Computed values

| Compound | Symmetry | Case | Theory | Remark | Result |
|---|---|---|---|---|---|
| Sr2CoN2O8 | C2/m | at 4 GPa | DFT-r2SCAN | - | total magnetic moment per atom 0.2 μB per atom |
| AlGa4Ir | I4/mcm | -3.6% biaxial strain in the (001) plane, other dimensions held | r2SCAN+rVV10 | doubtful: the average over energy may be far from the value at the Fermi level itself, and can even change the other way | electronic density of states near the Fermi level (within about 0.4 eV) 0.344 states/eV per atom |
| ScNb4Fe5 | P4/mmm | -1.2% uniaxial strain along [100] | DFT-PBEsol | - | electronic density of states near the Fermi level (within about 0.2 eV) 0.816 states/eV per atom; near-EF spin polarization 61.31 %; maximum local spin moment 1.171 μB; strain-induced change in total energy 1.448 meV per atom; uniaxial stress σ (positive in tension) -2.491 GPa |
| AlGa7Te3Se5 | P3m1 | -1.5% biaxial strain in the (0001) plane | r2SCAN+D3(BJ) | - | lattice strain perpendicular to the (0001) planes 0.914 % |
| AlBrI2 | P-1 | - | BEEF-vdW | - | theoretical E_gap 3.2 eV |
| Pd2ZrBaSb2 | P-3m1 | - | LAK | - | electronic density of states near the Fermi level (within about 0.2 eV) 0.429 states/eV per atom |
| Pb5STe4 | R-3m | +2.25% biaxial strain in the (11-20) plane | DFT-r2SCAN | - | CBM effective mass 0.16 m_0 |
| Mo2NbSnS8 | Amm2 | - | HSE06+D3(BJ) | - | theoretical E_gap 0.0 eV |
| Au2Sr4O | P21/m | - | MS-B86bl | - | electronic density of states near the Fermi level (within about 0.4 eV) 0.472 states/eV per atom |
| IrRuO4 | Pmn21 | - | DFT (LDA) | - | minimum optical phonon frequency ω_min at the Γ point (imaginary modes negative) 135.2 cm-1 |
| Ga4SbBi3 | P-43m | - | DFT-PBEsol | - | optical reflectance for 589 nm light 41.81 %; k (589 nm) 1.933; refractive index at 193 nm 0.680; k (193 nm) 2.015 |
| Sr3Fe2O4Br2 | I4/mmm | on the lattice of Sr3Fe2O4Cl2 | DFT-HSE06 | - | maximum local spin moment 3.704 μB |